Computed values

[r2SCAN+U] Cu3Fe4CmO12 in Im-3, cubic: formation energy relative to the convex hull = 8 meV atom⁻¹, volumetric mass density = 7.00 g/cm3, net magnetic moment = 0.00 μB per formula unit, formation energy with SOC = -1.584 eV atom⁻¹
[r2SCAN+rVV10] PaMnRbSe4 in P21/m, monoclinic: abs(C_Q) for Mn = 23.4 MHz, highest Mn NQR frequency = 6.61 MHz
[r2SCAN meta-GGA] Mn2Y3N6 in I4/mmm, tetragonal: formation enthalpy = -1.18 eV atom⁻¹
[r2SCAN+U] Co2TeO3 in C2/c, monoclinic: formation energy relative to the convex hull = 250 meV atom⁻¹, volumetric mass density = 5.79 g/cm3, formation energy with SOC = -0.886 eV atom⁻¹
[r2SCAN meta-GGA] Pd9TiSc2 in P4/mmm, tetragonal: formation enthalpy = -0.81 eV atom⁻¹
[r2SCAN meta-GGA] UCuSr2O6 in C2/m, monoclinic: splitting between the top valence band and the next same-spin band = 0.16 eV
[r2SCAN meta-GGA] Al4ZnTa in Pmmm, orthorhombic: ħω_p = 5.64 eV, rms band velocity at the Fermi level = 7.99 ×10⁵ m/s, electrical resistivity times electron MFP = 13.3 ×10⁻¹⁶ Ω m², minimum plasma energy ħω_p = 3.47 eV, maximum plasma energy ħω_p = 7.90 eV, ρ_0λ along the best axis = 7.06 ×10⁻¹⁶ Ω m²
[r2SCAN meta-GGA] NiYLa in P21/m, monoclinic: d_NN(La–Ni) = 2.74 Å, d_NN(Y–Ni) = 2.86 Å